Calculated properties

r2SCAN gives tetragonal FeTi₂B₂ (space group P4/mbm, no. 127) a ρλ figure of merit along the worst transport axis of 36.9 ×10⁻¹⁶ Ω m². r2SCAN gives monoclinic Sn₂Pd₂La (space group P2₁/m, no. 11) a ρλ figure of merit along the worst transport axis of 23.7 ×10⁻¹⁶ Ω m². r2SCAN predicts that orthorhombic AlPd₂Ba (space group Pmmn, no. 59) has a ρλ figure of merit along the worst transport axis of 59.4 ×10⁻¹⁶ Ω m². r2SCAN gives Mn7SnN2 (space group P4/mmm) a ρλ figure of merit along the worst transport axis of 19.4 ×10⁻¹⁶ Ω m² and a degree of transport spin polarisation of 3 %. r2SCAN gives tetragonal Ni₁₂Ge₃Sb (space group P4/mmm, no. 123) a ρλ figure of merit along the worst transport axis of 43.2 ×10⁻¹⁶ Ω m². r2SCAN predicts that Ni14PtAu (space group Amm2) has a ρλ figure of merit along the worst transport axis of 11.1 ×10⁻¹⁶ Ω m² and a degree of transport spin polarisation of 54 %. r2SCAN gives hexagonal Bi₂IrHf₆ (space group P6̄2m, no. 189) a ρλ figure of merit along the worst transport axis of 60.6 ×10⁻¹⁶ Ω m². r2SCAN gives monoclinic RuLa₃Ba (space group C2/m, no. 12) a ρλ figure of merit along the worst transport axis of 36.4 ×10⁻¹⁶ Ω m². r2SCAN gives tetragonal ZnNi₂Ti₅Zr₂ (space group P4/mbm, no. 127) a ρλ figure of merit along the worst transport axis of 43.4 ×10⁻¹⁶ Ω m². r2SCAN predicts that tetragonal RuNb₃ (space group P4/mmm, no. 123) has a ρλ figure of merit along the worst transport axis of 11.6 ×10⁻¹⁶ Ω m². r2SCAN predicts that rhombohedral ZnF₃ (space group R3̄c, no. 167) has a ρλ figure of merit along the worst transport axis of 47.1 ×10⁻¹⁶ Ω m² and a degree of transport spin polarisation of -100 %. r2SCAN predicts that tetragonal Pd₉Zr₂Sc (space group P4/mmm, no. 123) has a ρλ figure of merit along the worst transport axis of 37.7 ×10⁻¹⁶ Ω m².